Computed values

Pt2RuNb (space group P4/mmm, No. 123)
functional: r2SCAN
density of electronic states g(E) within roughly 0.2 eV on either side of the Fermi level: 0.617 states/eV per atom
average band velocity magnitude at EF: 3.988 10⁵ m/s
direction-averaged Drude plasma frequency: 4.904 eV
free-carrier plasma energy in the ab plane: 4.439 eV
Drude plasma energy ħω_p along the c axis: 5.722 eV
bulk resistivity × MFP, directional mean: 10.52 10⁻¹⁶ Ω m²

TaRuIrRh (space group Pmmm)
functional: SCAN+rVV10
density of electronic states g(E) within roughly 0.2 eV on either side of the Fermi level: 0.644 states/eV per atom
average band velocity magnitude at EF: 5.161 10⁵ m/s

WPt (space group Pmma)
functional: PBEsol
density of electronic states g(E) within roughly 0.2 eV on either side of the Fermi level: 0.650 states/eV per atom
average band velocity magnitude at EF: 4.024 10⁵ m/s
Voigt–Reuss–Hill shear modulus: 164.5 GPa
E_Hill: 422.9 GPa
direction-averaged Drude plasma frequency: 5.142 eV
bulk resistivity × MFP, directional mean: 9.758 10⁻¹⁶ Ω m²

CuPt7 (space group Fm-3m, No. 225)
functional: PBEsol
density of electronic states g(E) within roughly 0.2 eV on either side of the Fermi level: 1.182 states/eV per atom

L12 Pt3Ag (space group Pm-3m), +1.6% uniaxial strain along [001], other dimensions held
functional: r2SCAN
remark: doubtful
density of electronic states g(E) within roughly 0.2 eV on either side of the Fermi level: 0.899 states/eV per atom

SnCu2Te3 (space group Imm2, No. 44)
functional: PBEsol+D3
density of electronic states g(E) within roughly 0.2 eV on either side of the Fermi level: 0.143 states/eV per atom

L12 PtCu3
functional: OFR2
density of electronic states g(E) within roughly 0.2 eV on either side of the Fermi level: 0.468 states/eV per atom

Ga2Ni4ZrY (space group P-6m2, No. 187)
functional: LDA
density of electronic states g(E) within roughly 0.2 eV on either side of the Fermi level: 0.661 states/eV per atom

Hf2GaB6 (space group P6/mmm)
functional: MS2
density of electronic states g(E) within roughly 0.2 eV on either side of the Fermi level: 0.174 states/eV per atom

Ge3Sn6C (space group R3m, No. 160), at 6 GPa
functional: rVV10
density of electronic states g(E) within roughly 0.2 eV on either side of the Fermi level: 0.144 states/eV per atom

YCu4Ag (space group F-43m)
functional: PBEsol
density of electronic states g(E) within roughly 0.2 eV on either side of the Fermi level: 0.578 states/eV per atom
Voigt–Reuss–Hill shear modulus: 42.23 GPa
E_Hill: 113.9 GPa
elastic constant C11: 181.9 GPa
elastic constant C12: 97.28 GPa
elastic constant C44: 42.17 GPa

MoHf2N3 (space group Immm, No. 71)
functional: LDA
density of electronic states g(E) within roughly 0.2 eV on either side of the Fermi level: 0.360 states/eV per atom